Task: estimate the PET-OMAD-S (machine-learned potential) result for indium-site magnesium (next to 2 As and 2 P) in Ga₄In₂P₃As₃ [P1, no. 1] (1-in-4 replacement).
Answer: substitution energy E_sub -0.06 eV

Task: estimate the PBEsol+D3(BJ) result for the (112̄0) face of KZnP (potassium zinc phosphide) [P6₃/mmc, no. 194] (4.0 Å slab).
Answer: γ_surf 0.92 J/m²

Task: estimate the vdW-DF2 result for lithium-site niobium in LiNbO3-type TaLiO₃ (1-in-8 replacement).
Answer: net μ_spin per cell 1.997 Bohr magnetons and largest atomic spin magnetic moment 1.027 Bohr magnetons

Q: What does HISS give for magnesium-site calcium in ordered Mg₀.₅Zn₀.₅La₂ [P4/mmm, no. 123] (1-in-4 replacement)?
A: The DOS near E_F (about ±0.4 eV) is 1.008 states/eV per atom.

Task: estimate the PBEsol result for oxygen-site nitrogen (4-fold site) in Y₂Zr₂O₇ (yttrium zirconium oxide) [C2/m, no. 12] (1-in-21 replacement).
Answer: substitution energy E_sub 5.62 eV

Task: estimate the TM result for Ca₃MgN (calcium magnesium nitride) [Pm3̄m, no. 221].
Answer: DOS near E_F (about ±0.4 eV) 0.688 states/eV per atom

Task: estimate the LDA result for the neutral carbon vacancy (next to 3 Al and 3 Nb) in Al₄Nb₃C₆ (aluminum niobium carbide) [R3̄m, no. 166] (supercell size: 52 atoms, reference: pure elements) (remark: doubtful: it includes the strain energy of another functional's geometry).
Answer: E_form 0.83 eV

Task: estimate the MACE-MPA-0 (machine-learned potential) result for PtAuAg2 [P-6m2].
Answer: elastic tensor component C44 25.99 GPa, Poisson's ratio from the Hill-averaged bulk and shear moduli 0.367, polycrystalline longitudinal elastic wave velocity v_l 3.516 km/s, v_t (polycrystal) 1.612 km/s and Θ_D (elastic) 209.8 K